Calculated properties

monoclinic AlZr3N5 (aluminum zirconium nitride) (P21/c) by r2SCAN+rVV10 -> magnetic moment 0.00 μB per atom
monoclinic Co-Zn-In compound CoZn2In (P21) by r2SCAN -> magnetic moment 0.39 μB per atom
BaHfSnTe5 (P-1) by r2SCAN -> magnetic moment 0.00 μB per atom
MoFe2Ru3 (R-3m) by r2SCAN -> magnetic moment 0.46 μB per atom
hexagonal Mn3Fe3Si2B (P-62m) by r2SCAN -> magnetic moment 1.67 μB per atom
orthorhombic Ba-Sr-Pt-Au compound BaSr3Pt3Au2 (Cmcm) by r2SCAN -> magnetic moment 0.00 μB per atom
orthorhombic NaNi4O8 (sodium nickel oxide) (Cmcm) by r2SCAN (remark: the magnetic order is undecided) -> magnetic moment 0.08 μB per atom
orthorhombic SnO (tin oxide) (Pbca) by r2SCAN+rVV10 -> magnetic moment 0.00 μB per atom